Calculated properties

Ba2LaTaO6 (C2/m) by DFT-PBEsol -> E_form -3.17 eV/atom